Ba₄RhCuZn₂ (space group P-6m2, no. 187) by r²SCAN+rVV10 → ρλ figure of merit along the worst transport axis 40.4 ×10⁻¹⁶ Ω m²
La₃ScSb₄ (space group P2/c, no. 13) by r²SCAN+rVV10 → ρλ figure of merit along the worst transport axis 139 ×10⁻¹⁶ Ω m²
WPt₆Ag (space group P4/mmm, no. 123) by r²SCAN → ρλ figure of merit along the worst transport axis 20.8 ×10⁻¹⁶ Ω m²
Y₂FeAgC (space group P4/mmm, no. 123) by r²SCAN → ρλ figure of merit along the worst transport axis 25.8 ×10⁻¹⁶ Ω m²
Ba2NiRuGa6 (space group R-3m) by r²SCAN → ρλ figure of merit along the worst transport axis 65.4 ×10⁻¹⁶ Ω m²
YCoGe (space group Pnma, no. 62) by r²SCAN → ρλ figure of merit along the worst transport axis 54.2 ×10⁻¹⁶ Ω m²
Mg2AuGa2 (space group C2/m) by r²SCAN → ρλ figure of merit along the worst transport axis 23.3 ×10⁻¹⁶ Ω m²
YMoON₂ (space group P1, no. 1) by r²SCAN → ρλ figure of merit along the worst transport axis 57.4 ×10⁻¹⁶ Ω m²
Sc₃NiCu₂Al₃ (space group P-62m, no. 189) by r²SCAN → ρλ figure of merit along the worst transport axis 25.8 ×10⁻¹⁶ Ω m²
Ti₂Pt₂Au (space group P4/mbm, no. 127) by r²SCAN → ρλ figure of merit along the worst transport axis 17.6 ×10⁻¹⁶ Ω m²
Sr₆In₅ (space group Immm, no. 71) by r²SCAN → ρλ figure of merit along the worst transport axis 51.8 ×10⁻¹⁶ Ω m², current spin polarization -53 %
Ti₆PtTe₂ (space group P-62m, no. 189) by r²SCAN → ρλ figure of merit along the worst transport axis 60.4 ×10⁻¹⁶ Ω m²